Simulation summary

## clean (110) surface of Mo, reaction WF6 → WF5* + F* (dissociative adsorption), 1.12 nm² simulation cell
r2SCAN+rVV10 results
remark: other bonds change too; the saddle covers only a later part of the step
zero-point contribution to the forward activation energy, from the start of the path: -0.01 eV
ZPE contribution to the saddle-point energy relative to the separated reactants: -0.03 eV